DFT results

| Formula | Symmetry | Case | Method | Remark | Result |
|---|---|---|---|---|---|
| tetragonal Fe2ZnO4 | I41/amd | - | PBEsol+DMFT | - | largest local d moment surviving at long times in the paramagnet 4.707 μ_B; largest equal-time local magnetic moment of any d shell 4.734 μ_B |
| Hf3Mn2Pd | P4/mmm | +1% biaxial strain in the (110) plane | PBEsol+DMFT | - | largest local d moment surviving at long times in the paramagnet 0.299 μ_B; largest equal-time local magnetic moment of any d shell 1.807 μ_B; quasi-particle mass in units of the bare band mass 1.265 |
| Ti2FeNi9 | P4/mmm | - | PBEsol+DMFT | - | largest local d moment surviving at long times in the paramagnet 2.680 μ_B; largest equal-time local magnetic moment of any d shell 2.849 μ_B |
| cubic AlRuSr2O6 | Fm-3m | - | PBEsol+DMFT | not the ground state | largest local d moment surviving at long times in the paramagnet 2.292 μ_B; largest equal-time local magnetic moment of any d shell 2.618 μ_B |
| tetragonal Mn2VSi | P4/mmm | - | PBEsol+DMFT | - | largest local d moment surviving at long times in the paramagnet 0.406 μ_B; largest equal-time local magnetic moment of any d shell 1.891 μ_B; quasi-particle mass in units of the bare band mass 1.503 |
| monoclinic RuMnI6 | C2/m | - | PBEsol+DMFT | - | largest local d moment surviving at long times in the paramagnet 4.798 μ_B; largest equal-time local magnetic moment of any d shell 4.818 μ_B |
| Y3Pt2Ni3 | P-62m | on the lattice of Y3Pt2Au3 | PBEsol+DMFT | - | largest local d moment surviving at long times in the paramagnet 0.263 μ_B; largest equal-time local magnetic moment of any d shell 1.010 μ_B; quasi-particle mass in units of the bare band mass 1.600 |
| monoclinic CrNa3H6 | C2/m | biaxially strained by -1.5% in the (001) plane | PBEsol+DMFT | - | largest local d moment surviving at long times in the paramagnet 3.282 μ_B; largest equal-time local magnetic moment of any d shell 3.458 μ_B |
| CrV2CN2 | Fmmm | - | PBEsol+DMFT | - | largest local d moment surviving at long times in the paramagnet 0.835 μ_B; largest equal-time local magnetic moment of any d shell 2.037 μ_B; quasi-particle mass in units of the bare band mass 1.667 |
| rhombohedral MoCu2Cl6 | R-3 | biaxially strained by -1.5% in the (0001) plane | PBEsol+DMFT | doubtful: the run may have ended in a false, metastable or unconverged electronic or spin state | largest local d moment surviving at long times in the paramagnet 2.032 μ_B; largest equal-time local magnetic moment of any d shell 2.516 μ_B |
| rhombohedral ZrNiO3 | R-3 | lattice fixed to that of NiTiO3 | PBEsol+DMFT | - | largest local d moment surviving at long times in the paramagnet 1.827 μ_B; largest equal-time local magnetic moment of any d shell 1.878 μ_B |
| tetragonal Co2LaAs2 | I4/mmm | - | PBEsol+DMFT | - | largest local d moment surviving at long times in the paramagnet 0.487 μ_B; largest equal-time local magnetic moment of any d shell 1.433 μ_B; quasi-particle mass in units of the bare band mass 1.879 |
| PdNi2AsTe | P21/m | - | PBEsol+DMFT | - | largest local d moment surviving at long times in the paramagnet 0.098 μ_B; largest equal-time local magnetic moment of any d shell 0.994 μ_B; quasi-particle mass in units of the bare band mass 1.282 |
| monoclinic TiAsTe4 | P2/m | - | PBEsol+DMFT | - | largest local d moment surviving at long times in the paramagnet 0.000 μ_B; largest equal-time local magnetic moment of any d shell 1.545 μ_B; quasi-particle mass in units of the bare band mass 1.037 |
| monoclinic Ni4Co3Hf2 | C2/m | biaxially strained by -1.6% in the (010) plane | PBEsol+DMFT | - | largest local d moment surviving at long times in the paramagnet 0.483 μ_B; largest equal-time local magnetic moment of any d shell 1.499 μ_B; quasi-particle mass in units of the bare band mass 1.694 |
| cubic GaCoFeV | F-43m | uniaxial [001] strain of +1.6% | PBEsol+DMFT | - | largest local d moment surviving at long times in the paramagnet 0.548 μ_B; largest equal-time local magnetic moment of any d shell 1.778 μ_B; quasi-particle mass in units of the bare band mass 1.775 |
| orthorhombic GaPtV | Cmcm | uniaxial strain ∥ [010]: -4.5%, transverse dimensions constant | PBEsol+DMFT | - | largest local d moment surviving at long times in the paramagnet 0.979 μ_B; largest equal-time local magnetic moment of any d shell 2.130 μ_B; quasi-particle mass in units of the bare band mass 1.833 |
| orthorhombic PdSiP2 | Ima2 | lattice fixed to that of NiSiP2 | PBEsol+DMFT | - | largest local d moment surviving at long times in the paramagnet 0.035 μ_B; largest equal-time local magnetic moment of any d shell 0.822 μ_B; quasi-particle mass in units of the bare band mass 1.021 |
| rhombohedral Sn2Fe3 | R-3m | - | PBEsol+DMFT | - | largest local d moment surviving at long times in the paramagnet 1.488 μ_B; largest equal-time local magnetic moment of any d shell 2.168 μ_B; quasi-particle mass in units of the bare band mass 3.638 |
| Zr4Cr2IrRh | P4/mmm | on the lattice of Nb4Cr2IrRh | PBEsol+DMFT | - | largest local d moment surviving at long times in the paramagnet 0.534 μ_B; largest equal-time local magnetic moment of any d shell 1.988 μ_B; quasi-particle mass in units of the bare band mass 1.321 |
| MnAuNiAl | Pmmm | - | PBEsol+DMFT | not the ground state | largest local d moment surviving at long times in the paramagnet 3.269 μ_B; largest equal-time local magnetic moment of any d shell 3.456 μ_B |
| monoclinic FeCaPbN2 | C2/m | - | PBEsol+DMFT | - | largest local d moment surviving at long times in the paramagnet 2.266 μ_B; largest equal-time local magnetic moment of any d shell 2.688 μ_B |
| monoclinic NbLuSe4 | C2/c | - | PBEsol+DMFT | - | largest local d moment surviving at long times in the paramagnet 0.082 μ_B; largest equal-time local magnetic moment of any d shell 1.663 μ_B |
| CuO | P42/mmc | +1.5% shear strain between [001] and [100] | PBEsol+DMFT | - | largest local d moment surviving at long times in the paramagnet 0.831 μ_B; largest equal-time local magnetic moment of any d shell 0.937 μ_B |